Calculated properties

Formula & Space group & Functional & Density [g/cm³] & Mean distance to the nearest neighbour [Å] & Lattice constant a [Å] & Lattice constant c [Å] & Mean distance from the Na site to its 4 nearest neighbours [Å] \\
\hline
ordered NaIn$_{0.5}$Ga$_{0.5}$Te$_{2}$ & I$\bar{4}$2m, tetragonal & r²SCAN & 4.249 & 2.767 & 6.234 & 14.90 & 3.054 \\